DFT results

1. TlAgHgF6 (P42nm): r²SCAN electrons per atom (filled shells, Hg 5d) 9.9, band centre from the Fermi level (filled shells, Hg 5d) -5.31 eV, electrons per atom (filled shells, F 2p) 5.6, band centre from the Fermi level (filled shells, F 2p) -4.07 eV
2. La2Pt4In3Sn (P-4m2): r²SCAN electrons per atom (filled shells, In 5s) 1.2, band centre from the Fermi level (filled shells, In 5s) -6.08 eV, electrons per atom (filled shells, In 5p) 2.1, band centre from the Fermi level (filled shells, In 5p) -3.06 eV, electrons per atom (filled shells, Sn 5s) 1.3, band centre from the Fermi level (filled shells, Sn 5s) -7.79 eV